| compound | case | method | remark | work function with the adsorbate [eV] |
|---|---|---|---|---|
| clean Cu(111) | intact adsorbed CF3I, adsorbed at a surface density of 1.14 × 10¹⁴ per cm² | r²SCAN on r²SCAN+rVV10 geometries | - | 4.60 |
| bare θ-TaN(0001), ending in Ta | reacted SiMe2(NMe2)2 (split into C4H12NSi (on Ta) and C2H6N (on Ta)), adsorbed at a surface density of 1.12 × 10¹⁴ per cm² | r²SCAN on r²SCAN+rVV10 geometries | the surface is metastable, as it has a lower form; other products may be lower | 3.10 |
| clean Mo(110) | reacted Hf(MeCp)2Me(OMe) (rearranged), adsorbed at a surface density of 0.65 × 10¹⁴ per cm² | r²SCAN on r²SCAN+rVV10 geometries | other products may be lower | 3.52 |
| half-monolayer (2×1) phase of O in triply coordinated sites on W(110) | adsorbed product of the step MoO2Cl2 → MoO2Cl* + Cl*, adsorbed at a surface density of 0.88 × 10¹⁴ per cm² | r²SCAN on r²SCAN+rVV10 geometries | the product may have lower forms | 5.56 |
| clean Al(111) | intact adsorbed RuO4, adsorbed at a surface density of 0.91 × 10¹⁴ per cm² | r²SCAN on r²SCAN+rVV10 geometries | at best metastable, as a reacted form is lower | 5.08 |
| clean Co(0001) | intact adsorbed BuOH, adsorbed at a surface density of 1.19 × 10¹⁴ per cm² | r²SCAN on r²SCAN+rVV10 geometries | - | 3.79 |
| pristine TiN (100) facet | intact adsorbed SiH3(NMe2), adsorbed at a surface density of 0.86 × 10¹⁴ per cm² | r²SCAN on r²SCAN+rVV10 geometries | - | 2.70 |
| bare Ir(111) | intact adsorbed H2Se, coverage 0.98 per nm² | r²SCAN on r²SCAN+rVV10 geometries | at best metastable, as a reacted form is lower | 4.74 |